Calculated properties

According to r2SCAN, Ge2S2TeSe in P3m1 (remark: doubtful: it includes the strain energy of another functional's geometry) has a formation enthalpy of -0.08 eV/atom.

Experiment gives unstrained MgF2 (P42/mnm) a band gap of 12.2 eV. According to HSE06@PBE, tetragonal MgF2 (-3.6% (001) biaxial strain, out-of-plane dimension fixed) has a calculated band gap E_g of 9.81 eV.

According to PBE, As1 Ga3 Sb2 in P3m1 has a formation enthalpy of -0.20 eV/atom.

At the r2SCAN level, CdBe2Ge2 in P4/nmm shows a volume of 15.6 Å³ per atom.

At the MS2 level, the Rh-Co compound RhCo in P-6m2 ((0001) plane strained biaxially by +1%) shows a total magnetic moment per atom of 1.36 μB/atom.

At the GFN1-xTB (tight binding) level, tin silicide (SnSi3) in R3m (+1.5% [11-20] uniaxial strain) shows a volume of 24.3 Å³ per atom.

At the r²SCAN+D3(BJ) level, Bi2 Cl1 I1 Se2 in Pmn21 shows a direction-averaged hole mass m_h (harmonic mean) of 0.816 m_e.

According to rigid-ion Morse (force field), barium strontium titanium oxide (BaSrTi2O6) in P4/mmm (+3% uniaxial deformation along [001], cell otherwise fixed) has a strain energy E_s of 7.460 meV per atom and a uniaxial stress (tension positive) of 6.100 GPa.

At the PET-OMAD-S+D3(BJ) (machine-learned potential) level, Ga4 S1 Se1 Te2 in P3m1 shows a bulk modulus of 37 GPa.

At the PBE level, Al1 As3 Ga5 P3 in P3m1 (pressurized to 4.5 GPa) shows a calculated minimum vertical band gap of 1.166 eV.

At the r2SCAN level, Au4Cd in R-3m shows a DOS within ~0.2 eV of E_F of 0.283 states/eV per atom.

In experiments on SrFeO3 (Pm-3m), the ordered moment is 2.7 μB (perovskite, for Fe, 77 K, helical spin structure). At the PBE+U level, cubic perovskite SrFeO3 in Pm-3m shows a DOS within ~0.2 eV of E_F of 0.293 states/eV per atom, a spin polarization near the Fermi level of 1.32 % and a maximum site-projected spin moment of 3.862 Bohr magnetons.

At the LDA level, CuAu-I-type Ga2AsSb ((001) plane strained biaxially by -2.4%) shows a softest optical mode frequency at q = 0 (negative if unstable) of 60.54 cm-1.

At the PBEsol level, lutetium tantalum oxide (LuTaO4) in P-4m2 (pressurized to 4.5 GPa) (remark: doubtful) shows a direction-averaged hole mass m_h (harmonic mean) of 1.266 m_e.

According to PBEsol, zirconium iron germanide (ZrFe6Ge6) in P6/mmm (spins antiparallel between neighbouring (0001) planes) has a total magnetic moment per atom of 0.00 μB/atom.

At the PBEsol level, niobium tantalum nitride (Nb4TaN5) in P-6m2 (+2% [0001] uniaxial strain) shows a volume of 10.8 Å³ per atom.